Calculated properties

Calculations on KTh₂N₃ in P3̄m1 with r2SCAN yield a magnetization M of 0.0 Bohr magnetons per atom.

With r2SCAN, we obtain for a PbTi₃O₇(011) slab in P2₁/m a surface energy of 0.7 J m⁻².

With LDA, we obtain for Pt₄In₃Ga in Pmm2 a calculated energy band gap of 0.0 eV.

Calculations on Hᵢ in Co₅Ni₃ in Cmmm with r2SCAN yield a binding energy of an extra hydrogen atom to the host lattice of -0.20 eV and a partial atomic volume of a single added H atom of 2.0 Å^3.

With r2SCAN+rVV10, we obtain for La₄Ir₉B₂ in P3̄m1 a shear modulus of 84 GPa and a Young's modulus of 221 GPa.

Calculations on the (001) surface of Ag3InF6 in P21/c with r2SCAN+rVV10 (remark: about 0.5 eV less on a face of like energy) yield a semilocal ionisation potential IP = E_vac − EV of 6.76 eV and a CBM depth below vacuum (semi-local functional) of 5.55 eV.

Calculations on Sr₃ZrTi₂N₆ in Pmmn with r2SCAN yield a calculated density of 4.83 g cm⁻³, an energy above the convex hull of competing phases of 12 meV atom⁻¹ and a cohesive energy of 5.68 eV/atom.

With r2SCAN+U, we obtain for Ca₄Ni₃Sc(P₂O₇)₄ in P1 a cell volume per atom of 11 Å³/atom.

With r2SCAN+U, we obtain for Ni7MnO8 in Fm-3m a largest atom-resolved magnetic moment of 4.17 Bohr magnetons, a volume magnetization μ0M of 0.23 T and an energy of the lowest non-ferromagnetic order relative to the ferromagnetic state of -100 meV per magnetic atom.

With r2SCAN, we obtain for Ti₂TaO₃ in P6̄2m a bulk modulus K of 226 GPa.

With r2SCAN+rVV10, we obtain for CsKC8 in P-3m1 a heat of formation of -0.1 eV/atom.

With r2SCAN+rVV10, we obtain for HfTi₃O₈ in Cm a cell volume per atom of 12 Å³/atom.

Calculations on PbLa₃₁O₃₂Se₈S₁₆ in Pmm2 with r2SCAN yield a magnetization M of 0.0 Bohr magnetons per atom.

With r2SCAN, we obtain for Fe3Si in Pm-3m a calculated density of 6.98 g cm⁻³, an energy above the convex hull of competing phases of -14 meV atom⁻¹, a cohesive energy of 4.87 eV/atom and a DOS at the Fermi level of 0.48 per eV per atom. As measured, Fe3Si (gupeiite, Fm-3m) has a density of 7.15 g/cm³.

With r2SCAN+U, we obtain for Fe₇CrW₁₂O₄₈ in R3 (remark: the magnetic order is undecided) a largest atom-resolved magnetic moment of 4.06 Bohr magnetons, a volume magnetization μ0M of 0.02 T and an energy of the lowest non-ferromagnetic order relative to the ferromagnetic state of -7 meV per magnetic atom.

With r2SCAN, we obtain for γ-Na₂MoO₄ a calculated energy band gap of 4.6 eV. In the lab, Na2MoO4 (Fd-3m) shows an optical gap of 4.57 eV (absorption edge from [F(R)hv]^2 plot, UV-Vis diffuse reflectance).

With r2SCAN+rVV10, we obtain for GaAlAs₂O₈ in P3̄1m a calculated density of 5.66 g cm⁻³, an energy above the convex hull of competing phases of 53 meV atom⁻¹ and a cohesive energy of 4.89 eV/atom.

With r2SCAN, we obtain for a LaNbO₃(011) slab in Pnma a surface energy of 1.1 J m⁻².

Calculations on MnPd₁₅Se₃₁I in P1 with r2SCAN+rVV10 (remark: the magnetic order is undecided) yield a largest atom-resolved magnetic moment of 3.89 Bohr magnetons, a volume magnetization μ0M of 0.05 T, a magnitude of the spin polarization at the Fermi level of 64 % and an energy of the lowest non-ferromagnetic order relative to the ferromagnetic state of 4 meV per magnetic atom.

Calculations on an Al₂TeO₆(130) slab in Pbcn with r2SCAN yield a surface energy of 1.8 J m⁻².

Calculations on an InBAs₂(116) slab in I4̄2d with r2SCAN+rVV10 (remark: may be polar) yield a surface energy of 1.0 J m⁻².

Calculations on Ag4Hg4V3O12(AsO4) in Pm with HSE06 yield a calculated energy band gap of 2.7 eV.

With r2SCAN, we obtain for BaCo₂Si₂ in Pnma a bulk modulus K of 57 GPa.

With r2SCAN, we obtain for NaOH·H₂O in P2₁/c a magnetization M of 0.0 Bohr magnetons per atom.